Computed values

At the DFT (r2SCAN) level, an O atom (bonded to 2 In and 1 Zn at 1.83 to 2.20 Å) in amorphous InGaZnO4 of low density (4.75 g/cm³) (defect-free, quenched sample 8) (remark: such values missed their lab check; a learned potential made the glass) shows a C_Q (e²qQ/h) of ¹⁷O of 4.09 MHz and a quadrupolar asymmetry of 0.08.